DFT results

HSE03 predicts that tetragonal IrCo2AlGa2 in I4mm, #107 (remark: doubtful) has an E_mix (ref. IrCo2Al3 and IrCo2Ga3, both P4/mmm) of 4.168 meV/atom.
LDA predicts that tetragonal IrCo2Al2Ga in I4/mmm, #139 (remark: doubtful: it includes the strain energy of another functional's geometry) has an E_mix (ref. IrCo2Al3 and IrCo2Ga3, both P4/mmm) of 10.81 meV/atom.